- Ba2InO3F in P4/nmm, No. 129, +2% (001) biaxial strain, out-of-plane dimension fixed: DFT-PBEsol lowest ω_opt(Γ) (< 0 if imaginary) 36.88 cm^-1, ε∞ (isotropic average) 3.970, isotropically averaged refractive index n(λ → ∞) 1.992, birefringence n∥ − n⊥ relative to the optic axis -0.070
- CdSc3N in Pm-3m: BLYP lowest ω_opt(Γ) (< 0 if imaginary) 125.4 cm^-1
- BaSbO3 in R-3, -2.25% biaxial strain in the (11-20) plane, other dimensions held: HISS+SOC lowest ω_opt(Γ) (< 0 if imaginary) 49.98 cm^-1
- Cd3ZnSTe3 in R3m, No. 160, (11-20) in-plane biaxial strain of -1.5%: DFT-HSE06 lowest ω_opt(Γ) (< 0 if imaginary) 25.51 cm^-1